Calculated properties

non-crystalline Ga-Zn oxide of metal composition Ga:Zn = 1:1, Ga atom (bonded to 4 O; 2.58 Å from the defect) at interstitial H (charge +1; as a hydroxyl; nearest metals Zn at 2.5 Å, Ga at 2.5 Å, Ga at 2.5 Å, Ga at 2.6 Å and Zn at 2.8 Å)
functional: r2SCAN
remark: not checked against measurements; a learned potential made the glass; includes a lasting rearrangement of the glass; without the cell's charged background, about 0.2 eV higher per unit of positive charge; with the core hole its sign may differ
initial-state gallium 1s core-electron binding energy minus its mean value in the film without defects: 0.23 eV
initial-state gallium 1s core-electron binding energy minus that of the same atom without the defect: 0.03 eV

non-crystalline Ga-Zn oxide of metal composition Ga:Zn = 5:1, Ga atom (bonded to 5 O; 3.79 Å from the defect) at interstitial H (charge -1; as a hydroxyl; nearest metals Ga at 2.4 Å, Ga at 2.5 Å, Zn at 2.8 Å, Ga at 2.9 Å and Ga at 3.0 Å)
functional: r2SCAN
remark: not checked against measurements; a learned potential made the glass; metals trap two of the electrons; includes a lasting rearrangement of the glass; without the cell's charged background, about 0.2 eV higher per unit of positive charge; with the core hole its sign may differ
initial-state gallium 1s core-electron binding energy minus its mean value in the film without defects: -0.24 eV
initial-state gallium 1s core-electron binding energy minus that of the same atom without the defect: -0.09 eV

non-crystalline In-Ga oxide of metal composition In:Ga = 1:2, Ga atom (with a share of the trapped electrons; neighbours O at 1.88, 1.96 and 2.00 Å; nearest metal In at 2.77 Å; 1.57 Å from the defect) at an O vacancy holding one H (charge -1; as H on metal; the missing O was bonded to 3 Ga; nearest metals Ga at 1.6 Å, In at 2.2 Å, Ga at 2.3 Å, Ga at 2.9 Å and Ga at 3.4 Å)
functional: r2SCAN
remark: not checked against measurements; a learned potential made the glass; metals trap two of the electrons, and in HSE06 such forms are almost never as stable as charge +1; without the cell's charged background, about 0.2 eV higher per unit of positive charge; with the core hole its sign may differ
initial-state gallium 1s core-electron binding energy minus its mean value in the film without defects: -0.05 eV
initial-state gallium 1s core-electron binding energy minus that of the same atom without the defect: -0.12 eV

In-Ga-Zn oxide (amorphous, 1:4:1 metal atomic ratio), Ga atom (bonded to 6 O; 3.79 Å from the defect) at an O vacancy (charge +2; the missing O was bonded to 3 In and 1 Ga; nearest metals In at 2.4 Å, In at 2.5 Å, In at 2.5 Å, Ga at 2.5 Å and Ga at 3.2 Å)
functional: r2SCAN
remark: not checked against measurements; a learned potential made the glass; includes a lasting rearrangement of the glass; without the cell's charged background, about 0.2 eV higher per unit of positive charge; with the core hole its sign may differ
initial-state gallium 1s core-electron binding energy minus its mean value in the film without defects: 0.04 eV
initial-state gallium 1s core-electron binding energy minus that of the same atom without the defect: 0.17 eV

In-Ga-Zn oxide (amorphous, 2:3:1 metal atomic ratio), Ga atom (bonded to 4 O; 3.96 Å from the defect) at interstitial H (charge -1; as a hydroxyl; nearest metals Ga at 2.6 Å, Ga at 2.6 Å, Ga at 2.8 Å, Ga at 3.4 Å and Zn at 3.4 Å)
functional: r2SCAN
remark: not checked against measurements; a learned potential made the glass; it may ionize in a larger cell; metals trap two of the electrons, and in HSE06 such forms are almost never as stable as charge +1; without the cell's charged background, about 0.2 eV higher per unit of positive charge; with the core hole its sign may differ
initial-state gallium 1s core-electron binding energy minus its mean value in the film without defects: -0.27 eV
initial-state gallium 1s core-electron binding energy minus that of the same atom without the defect: 0.06 eV

In-Ga-Zn oxide (amorphous, 1:2:1 metal atomic ratio), Ga atom (bonded to 3 O; to 4 O without the defect; 2.36 Å from the defect) at an O vacancy holding one H (charge +1; as H on metal; the missing O was bonded to 1 In and 2 Ga; nearest metals Ga at 1.9 Å, In at 2.1 Å, Ga at 2.4 Å, Zn at 2.8 Å and In at 3.6 Å)
functional: r2SCAN
remark: not checked against measurements; a learned potential made the glass; without the cell's charged background, about 0.2 eV higher per unit of positive charge; with the core hole its sign may differ
initial-state gallium 1s core-electron binding energy minus its mean value in the film without defects: 0.97 eV
initial-state gallium 1s core-electron binding energy minus that of the same atom without the defect: 0.87 eV

non-crystalline In-Ga oxide of metal composition In:Ga = 1:5, Ga atom (bonded to 4 O; 3.53 Å from the defect) at interstitial H (charge +1; as a hydroxyl; nearest metals Ga at 2.3 Å, Ga at 2.5 Å, Ga at 2.6 Å, Ga at 2.7 Å and Ga at 2.9 Å)
functional: r2SCAN
remark: not checked against measurements; a learned potential made the glass; without the cell's charged background, about 0.2 eV higher per unit of positive charge; with the core hole its sign may differ
initial-state gallium 1s core-electron binding energy minus its mean value in the film without defects: -0.05 eV
initial-state gallium 1s core-electron binding energy minus that of the same atom without the defect: 0.05 eV

In-Ga-Zn oxide (amorphous, 3:1:1 metal atomic ratio), Ga atom (neighbours O at 1.80, 1.82, 1.82 and 1.92 Å; nearest metal In at 2.95 Å), defect-free, melt-quenched sample 7
functional: r2SCAN
remark: not checked against measurements; a learned potential made the glass
initial-state gallium 1s core-electron binding energy minus its mean value in the film without defects: 0.18 eV